Computed values

derived from first-order quasi-harmonic phonons in HSE06 (with r2SCAN's k-mesh correction) predicts that ZnBeSiO4 (R3) has a thermoelastic relaxation strength Δ_TE (HSE06, T = 300 K) of 1.20 parts per thousand.

derived from first-order quasi-harmonic phonons in HSE06 (with r2SCAN's k-mesh correction) predicts that Mg4B6O12S (I-43m) has a thermoelastic relaxation strength Δ_TE (HSE06, T = 300 K) of 1.44 parts per thousand.

derived from first-order quasi-harmonic phonons in HSE06 (with r2SCAN's k-mesh correction) predicts that Zn3BeSi2O8 (R3) has a thermoelastic relaxation strength Δ_TE (HSE06, T = 300 K) of 0.80 parts per thousand.